formula; symmetry; theory; result
Cr3MgO24S6; R3; r2SCAN+U; "stiffness coefficient c11 108 GPa; stiffness coefficient c12 19.0 GPa; stiffness coefficient c13 43.9 GPa; stiffness coefficient c33 101 GPa; stiffness coefficient c44 48.4 GPa; stiffness coefficient c14 -8.3 GPa"
Ir3Mg2PtSn4; P-4m2; r2SCAN; "stiffness coefficient c11 134 GPa; stiffness coefficient c12 104 GPa; stiffness coefficient c13 106 GPa; stiffness coefficient c33 214 GPa; stiffness coefficient c44 19.4 GPa; stiffness coefficient c66 43.3 GPa"